Calculated properties

| compound | symmetry | functional | maximum magnetic moment on an individual atom [Bohr magnetons] | saturation magnetisation μ_0M_s [T] | min(E_non-FM) − EFM [meV per magnetic atom] |
|---|---|---|---|---|---|
| tetragonal GaCrTeO6 | P4_2nm | r2SCAN | 2.40 | 0.00 | -3 |